Calculated properties

* monoclinic Al7BN8 [Cm, monoclinic], silicon interstitial defect, alloy with an ordered atomic arrangement: r2SCAN (remark: the spin is unsure; a lower state may be missing; the guest may have taken a host atom's site) number of unpaired electrons per defect of charge +4 0.0
* bare Ir(111), C atom (bonded to H, 2 C and Co; C-C 1.40 to 1.44 Å, C-Co 2.15 Å; one of 4 alike) of intact adsorbed CoCp2, coverage 0.98 per nm²: PBEsol ΔSCF on r²SCAN+rVV10 geometries (remark: its lab check passed, but had no case like this; partly dissociated, with a bond stretched by over 18%; may be in another magnetic state) C 1s core-level binding energy relative to E_F (calibrated against one experimental peak) 284.20 eV
* zinc substituting for aluminum near the interface of amorphous Al2O3 on amorphous In3GaZn2O8, distance to interface 2 = 1.2 Å, in a-Al2O3, O coordination number 4: HSE06 (remark: one site in one model; a metastable level; this method missed its lab check; includes rebonding) vertical CTL (0 → -1) referenced to the VBM of a-In3GaZn2O8 2.22 eV, ionic relaxation energy in charge state -1 after a vertical transition from charge state 0 1.55 eV, mass-weighted displacement ΔQ between charge states 0 and -1 5.7 amu^½ Å
* wurtzite GaN, iron incorporated on the gallium sublattice adjacent to boron incorporated on the gallium sublattice, charge +1, spin 3, about C1 symmetry, nucleus: Ga with 4 N at 1.94 to 1.96 Å, 3.18 Å from the atom with the most spin: r²SCAN on HSE06 geometries (remark: a state with opposed spins is lower; not HSE06's ground state; the isotropic part lacks core polarization; in a test radical the isotropic part was over 25% off the all-electron value) A_iso(⁶⁹Ga) 5.95 MHz, Ga-69 dipolar hyperfine constant A_dip (A∥ = A_iso + 2A_dip) 1.00 MHz
* β-phase Si3N4(0001) with mixed surface termination, 6.0 NH2 plus 6.0 NH per nm², etch step (*N)2(*NH)SiF + HF(g) → (*N)2SiF2···*NH2 (HF adding across the Si-N back bond (to *NH), with a neighbouring group of the surface as the proton's relay), surface area of 1.50 nm² per cell: transition-state theory on r²SCAN+rVV10 (remark: this method missed its lab check on barriers; a higher saddle may lie on the way; other bonds change too) log10 of the gas-surface reaction rate per open site in s⁻¹ at 1 Torr and 250 °C, gas phase as the initial state -3.3, log10 of the gas-surface reaction rate per open site in s⁻¹ at 1 Torr and 600 °C, gas phase as the initial state -1.3, log10 of the rate constant (s⁻¹) from the adsorbed state at 25 °C -10.3, log10 of the rate constant (s⁻¹) from the adsorbed state at 250 °C -0.8, log10 of the rate constant (s⁻¹) from the adsorbed state at 600 °C 4.3
* HfF4 bulk [C2/c], etch reaction HfF4(s) + 4 NH3(g) → Hf(NH2)4(g) + 4 HF(g): ωB97M-V//r²SCAN+rVV10 (remark: only r2SCAN+rVV10 has a lab check's verdict) overall reaction energy per removed atom 7.60 eV
* [Fe(C6H5O7)(OH)(H2O)2]2- in aqueous media, octahedral, quintet, ligand bound by 1 alcohol OH and 2 carboxyl O, protonated at coordinated alcohol O; ligand, in any protonation state: citrate: ωB97M-V/SMD//B3LYP-D4 with 12 explicit outer waters Σq_IAO(outer H2O) -0.67 e
* amorphous In-Zn-O with In:Zn = 2:1, In atom (bonded to 5 O at 2.08 to 2.29 Å), pristine, quenched model 4: r²SCAN with semicore states (remark: such values missed their lab check, which had only other elements; a learned potential made the glass) ¹¹⁵In quadrupolar coupling constant C_Q -301 MHz
* α-cristobalite SiO2(101) surface with 4.9 single silanol groups per nm², band of the bend of OH bonded to Hf and Si (one mode per cell) at the reacting site after the step Hf-O-H* + TiCl4 → Hf-O-TiCl3* + HCl (earlier: HfCl4 binds at O-H and loses Cl as HCl, then H2O replaces the grafted group's Cl with OH, releasing HCl (three times)), in-plane cell area of 1.6 nm²: PBEsol (remark: such values missed their lab check in r2SCAN+rVV10; the product may have lower forms) ω_harm 1075 1/cm
* wurtzite AlN doped with Si (6.25% of cation sites), charge-compensated by cation vacancies (2.08% of cation sites), (0001) film with ε_xx = ε_yy = +3% in the film plane, one Al44Si3N48 SQS supercell, all dipoles reversed together via the layered hexagonal structure: r²SCAN+rVV10 (remark: this method missed its lab check; real films switch at far lower fields) intrinsic E_c from the steepest slope of the path (forward) 23.5 MV/cm, intrinsic coercive field from max. dE/dP along the path, backward switching 23.5 MV/cm
* Ar at the Σ7 (21-30)[0001] symmetric tilt grain boundary in hcp Ru, one solute atom per 0.61 nm²: r2SCAN (remark: only its sign was checked against measurements; the host has moments that may be an artifact) free-surface minus interface segregation energy per solute atom (Rice-Wang, negative = embrittling), with the most stable site on either fracture surface -6.07 eV, Δ(2γ_int), solute at its most stable site on either fracture surface -1.59 J m⁻²
* bare AlN(10-10), band of the rock of CH3 bonded to N (the higher in wavenumber of 2 such; 4 modes per cell) at the reacting site after the step Hf(NMe2)4 → Hf(NMe2)3* + NMe2*, 0.9 nm² cell: HSE06-D3(BJ) (remark: not checked against measurements; this method's intensities are noisy here, and weak ones by twofold or more; the product may have lower forms) IR band intensity per simulation cell (electric field along the surface normal) 42 km/mol
* homogeneous gas-phase protolytic reaction between Hf(NH2)2Cl2 and NH3 producing Hf(NH2)3Cl and HCl: collision-limit rate theory on CCSD(T)//ωB97X-D3(BJ) (remark: the same calculation in ωB97M-V missed its lab check on rates; no saddle was found, and the real rate may be far lower) upper bound on log10 k_HPL at 100 °C (k in cm³/molecule/s) -22.4, upper bound on log10 k_HPL at 200 °C (k in cm³/molecule/s) -19.6, upper bound on log10 k_HPL at 300 °C (k in cm³/molecule/s) -17.8, upper bound on log10 k_HPL at 400 °C (k in cm³/molecule/s) -16.4
* monoclinic ZrO2 [P21/c], Ir on Zr's site, charge -2, spin 1/2, about C1 symmetry, nucleus: Zr with 7 O at 2.03 to 2.29 Å, 3.81 Å from the atom with the most spin: PBEsol on HSE06 geometries (remark: hardly checked against measurements for such a metal; this charge is never the stable one; the isotropic part lacks core polarization) axial hyperfine parameter b of ⁹¹Zr (defined by A∥ = a + 2b) -0.67 MHz
* SiH3CH3* → SiH2CH3* + H* on the Si-terminated CoSi2(111) surface with 1.3 iPr-amd/nm² preadsorbed, 1.49 nm² cell, iPr-amd: N,N'-diisopropylacetamidinate: RPBE//rev-vdW-DF2 (remark: not checked against measurements) Δ_rE for separately adsorbed species 0.22 eV
* sublimation Ga2(C4H11OSi)2(CH2SiMe3)4(s) → Ga2(C4H11OSi)2(CH2SiMe3)4(g) (C4H11OSi has SMILES C[Si](C)(C)C[O-], CH2SiMe3 has SMILES C[Si](C)(C)[CH2-]), molecular crystal, space group P-1, Z = 2 in the primitive cell: rev-vdW-DF2 (remark: this method missed its lab check on differences between like compounds) zero-point energy change on sublimation -4.6 kJ mol⁻¹